Formula & Case & Functional & WBI_min(Hg–O_carboxyl) & Highest WBI among the bonds from Hg to the ligand's carboxyl O atoms & Smallest WBI between Hg and a coordinated water molecule & Hg–H₂O Wiberg bond order (highest value) \\
\hline
aqueous [Hg(C$_{2}$H$_{3}$O$_{2}$)(H$_{2}$O)$_{3}$]⁺ ion & roughly trigonal bipyramidal, singlet, ligand bound by 2 carboxyl O; ligand, in any protonation state: acetate & ωB97M-V/SMD//B3LYP-D4 with no outer waters & 0.05 & 0.34 & 0.11 & 0.15 \\